Crystal, Case, Method, Remark, "ΔEB(O 1s, initial state) with respect to the pristine-film O average [eV]", "O 1s binding energy shift without final-state effects, relative to the same atom in the absence of the defect [eV]"
amorphous InGaZnO4 (cooled at 3 K/ps), "O atom (bonded to 3 Ga; 2.97 Å from the defect) at an O vacancy holding one H (charge +1; as H on metal; the missing O was bonded to 1 In and 2 Ga; nearest metals Ga at 1.5 Å, Ga at 2.0 Å, In at 2.5 Å, In at 3.2 Å and Ga at 3.6 Å)", r2SCAN, "not checked against measurements; a learned potential made the glass; includes a lasting rearrangement of the glass; without the cell's charged background, about 0.2 eV higher per unit of positive charge; with the core hole its sign may differ", 0.74, -0.08